[r2SCAN meta-GGA] ScOBr (scandium oxide bromide), Zr_Sc in a sheet, substituted fraction x = 1/8: net magnetic moment of the simulation cell (spin only) = 1 μ_B, maximum site-projected spin moment = 0.372 μ_B
[SCAN+rVV10] H3Sn2PCO3Cl2 (P-1, triclinic), As_C, substituted fraction x = 1/4: net magnetic moment of the simulation cell (spin only) = 1.002 μ_B, maximum site-projected spin moment = 0.147 μ_B
[r2SCAN+D3(BJ)] tungstenite (tungsten(IV) sulfide) (P63/mmc, hexagonal), Zn_W, substituted fraction x = 1/8 (remark: doubtful: the moment doesn't fit the electron count, so bands are partly filled on this k-mesh): net magnetic moment of the simulation cell (spin only) = 0.559 μ_B, maximum site-projected spin moment = 0.149 μ_B
[OFR2] NiRhF6 (R-3, rhombohedral), V_Rh (q = 0), 32-atom supercell: net magnetic moment of the simulation cell (spin only) = 9 μ_B, maximum site-projected spin moment = 1.746 μ_B